When a pair made of substitutional Cl on the C site and substitutional vanadium on the Si site in 4H-carborundum (P63mc) (4H polytype, charge +2, spin 1, on the quasi-cubic site of C and the quasi-cubic site of Si, about C3v symmetry, nucleus: C with 4 Si at 1.93 to 1.96 Å and 1 V at 2.41 Å, 2.41 Å from the atom with the most spin) is calculated with r2SCAN on HSE06 geometries (remark: in a test radical the isotropic part was over 25% off the all-electron value), the isotropic ¹³C hyperfine coupling a is -0.61 MHz and the axial ¹³C hyperfine coupling b (A∥ = a + 2b) is 0.17 MHz.
We ran HSE on Al on C's site next to O on C's site in C (Fd-3m) (charge 0, spin 1/2, about Cs symmetry, nucleus: C with 4 C at 1.48 to 1.55 Å, 1.48 Å from the atom with the most spin, mean of 2 alike) and found that its isotropic ¹³C hyperfine coupling a is -26.9 MHz, its axial ¹³C hyperfine coupling b (A∥ = a + 2b) is 1.34 MHz, its net spin on the atom (in its Voronoi cell) is -0.001 electrons, its net s spin on the atom (in its PAW sphere) is -0.004 electrons and its net p spin on the atom (in its PAW sphere) is -0.015 electrons.